1. K2MgPb [Cmcm]: r2SCAN+rVV10 net moment 0.00 μB/atom
2. NbSbO4 [Pnna]: r2SCAN, of the electrons alone, at long wavelengths refractive index 2.349, birefringence 0.056; vs observed: NbSbO4 (stibiocolumbite, Pna21): refractive index 2.3977 (at 589 nm, least principal value, natural mineral, may contain Ta)
3. V12Sr19O49 [P3]: HSE06 calculated least direct gap 3.26 eV
4. Hf2LiN3 [Cmcm]: HSE06 energy of formation -1.58 eV/atom
5. BaK6S4 [P42/nmc], gap: HSE06, wavelength: 589, thickness: 500: r2SCAN with independent particles and HSE06's gap, where absorption reaches 1 per μm (remark: 0.32 eV above the gap) photon energy at which absorption reaches 1 per μm 3.58 eV
6. Cd2NaSbTe [P3m1], temperature: 600: self-consistent phonons (a learned potential corrected by r2SCAN, on DFT's structure as the potential relaxed it when warm) lowest static frequency in the superlattice at 600 K by SCPH in a potential corrected to r2SCAN 12 cm⁻¹, static frequency of the softest mode that doubles the cell at 600 K by SCPH in a potential corrected to r2SCAN 21 cm⁻¹, static frequency of the lowest optical mode at Γ at 600 K by SCPH in a potential corrected to r2SCAN 35 cm⁻¹, static frequency of the lowest optical mode at Γ, if it's polar, at 600 K by SCPH in a potential corrected to r2SCAN 35 cm⁻¹, anharmonicity σ at 600 K by SCPH in a potential corrected to r2SCAN 0.46, vibrational free energy at 600 K by SCPH in a potential corrected to r2SCAN -252.6 meV per atom
7. AuLi3N4 [R-3m]: r²SCAN energy of formation -0.32 eV/atom
8. As2Te2IBr [P3m1]: r2SCAN+rVV10 density 5.59 g/cm³, energy above competing phases 4 meV/atom, cohesive energy 2.53 eV/atom